Simulation summary

Within BEEF-vdW on rev-vdW-DF2 geometries, an ordered monolayer of the thiol C8H18S (R-SH → RS* + ½ H2, R = octyl) on bare (0001)-oriented cobalt surface (4.76 molecules per nm², 1 per cell) (remark: not checked against measurements; uncertain by about 0.2 μB) is found to have an adsorbate-induced shift in the spin moment of the FM slab of -0.5 μB per molecule.